Q: What does r²SCAN+rVV10 give for KIn2TaCl8 [P-1, no. 2]?
A: The E_exf is 12.4 meV/Å², the exfoliation energy is 71 meV per atom and the monolayer ionization potential is 5.90 eV.

Task: estimate the r²SCAN with HSE06 band edges result for interstitial Pd in 4H-SiC [P63mc] (remark: further charges may be stable).
Answer: number of unpaired electrons (q = +2) 0.00, number of unpaired electrons (q = +1) 1 and number of unpaired electrons (q = 0) 0.00

Q: What does HSE06 hybrid DFT give for the lanthanum–lanthanum complex (La_{Hf}–La_{Hf}) in m-HfO2 (remark: shallow levels aren't counted)?
A: The lowest stable charge state q_min is -2 e.

Q: What does HSE06 hybrid DFT give for the scandium–vacancy pair moving on the aluminum sublattice in AlAs [F-43m, no. 216] (zinc-blende, q = -3)?
A: The migration barrier for 3D diffusion is 1.83 eV and the maximum E_saddle among steps that move the dopant is 0.43 eV.

Task: estimate the r2SCAN meta-GGA result for the (001) surface plane of RuSbTe [P2_1, no. 4] (Sb termination above Te, from the bulk band edges).
Answer: CBM depth below vacuum 4.09 eV

Task: estimate the r2SCAN meta-GGA result for a neutral copper-site vacancy in CaCu2O4 [I4_1/a, no. 88] (Cu-rich conditions).
Answer: formation energy of the unrelaxed defect 6.00 eV and change in net magnetisation 1 Bohr magnetons

Q: What does r²SCAN with HSE06 band edges give for a titanium-on-zirconium antisite in ordered Zr0.75Ti0.25O2 [I-42m, no. 121] (Wyckoff position 4d (0, 0.5, 0.25), growth conditions most favorable for the defect) (remark: further charges may be stable)?
A: The energy of defect formation with the Fermi level at the gap centre is 0.32 eV.

Task: estimate the HSE06 hybrid DFT result for the (11-20) surface plane of Mg3In2Se6 [R3, no. 146] (Se (out of MgSe) termination above Mg2Se (out of Mg2Se2) and In2Se3, from the bulk band edges).
Answer: E_vac − E_VBM 6.31 eV